Within DFT-LDA, the point defect Mn_Ni in cubic NiCu2 (Fm-3m, #225) (substituted fraction x = 1/8) (remark: doubtful: the moment doesn't fit the electron count, so bands are partly filled on this k-mesh) is found to have a total magnetization of the cell of 3.832 μ_B and a maximum local spin moment of 3.233 μ_B. Within DFT (PBE), the point defect Bi_Sn in orthorhombic ordered Sn0.5Ge0.25Si0.25O2 (Cmmm, #65) (substituted fraction x = 1/4) (remark: doubtful) is found to have a total magnetization of the cell of 0.122 μ_B and a maximum local spin moment of 0.026 μ_B.